Computed values

Neutral S on the Cu site in tetragonal CuGaS$_2$ [P4/mmm, no. 123] (pure-element reservoirs, 32-atom supercell) was studied in DFT-r2SCAN, where its formation energy equals 1.96 eV.
Within DFT-r2SCAN, tetragonal MoWO$_6$ [P4mm, no. 99] (remark: doubtful) is found to have a hole mass (harmonic mean over directions) of 1.648 m_e.
Within DFT (LDA), a 2D form of rhombohedral SnBiSbTe$_4$ [R3m, no. 160] (1-layer-thick film) is found to have a cleavage energy of 0.31 J/m².
The (11-20) surface of In5NP2As2 [R3m] (4.2 Å film) was studied in DFT-PBE, where its mean distance to the nearest neighbour equals 2.413 Å, its distance between the film's outermost nuclei equals 3.003 Å and its shortest distance between two atoms equals 2.093 Å.
Li2VMoO4 [P-1] was studied in DFT-r2SCAN, where its density of states within about 0.4 eV of the Fermi level equals 0.397 states/eV per atom.
tetragonal VNbMo$_2$O$_{10}$ [P4mm, no. 99] was studied in PW91, where its largest spin moment on one atom equals 0.601 μB.
defect chalcopyrite CdGa$_2$Se$_4$ was studied in HSE06@PBE, where its theoretical band gap equals 2.09 eV. As measured, it has a band gap of 2.43 eV (single crystal, photoelectric measurements).
Within PBE+D3(BJ), a 2D form of 1T-HfS$_2$ (5 monolayers) is found to have an ionization energy of 6.23 eV.
a hexagonal Mn$_3$Sn(0001) slab [P6$_3$/mmc, no. 194] (8.5-Å-thick slab) was studied in DFT-PBE, where its magnetic moment equals 1.62 μB per atom.
The (110) surface of AgNiAl [I4mm] (10.6 Å film) was studied in optB88-vdW, where its density of states within about 0.2 eV of the Fermi level equals 0.523 states/eV per atom.
In substituting for Mg in tetragonal Mg$_2$Ag [I4/mmm, no. 139] (substituted fraction x = 1/18) was studied in DFT-PBE (remark: doubtful), where its density of states within about 0.4 eV of the Fermi level equals 0.252 states/eV per atom.
Within DFT-PBEsol, a trigonal MgHgZnTe$_3$(11-20) slab [P3m1, no. 156] (6.7-Å-thick slab) is found to have an ionization energy of 5.27 eV.